ordered Mg0.5Zn0.5Se [#186], (10-10) facet, 10.8 Å slab; MACE-MPA-0 (machine-learned potential); surface energy per unit area 0.44 J m⁻²
ZrCo6Ge6 [P6/mmm], (10-11) surface, 11.5 Å film; PBE; surface energy per unit area 1.48 J m⁻²
TiNbAl4 [Amm2], (010) surface, 3.9 Å film; PBEsol (remark: doubtful: it includes the strain energy of another functional's geometry); surface energy per unit area 2.10 J m⁻²
neodymium hexaboride (NdB6) [#221], (1 1 0) facet, 8.7 Å slab; r2SCAN (remark: doubtful: it includes the strain energy of another functional's geometry); surface energy per unit area 3.04 J m⁻²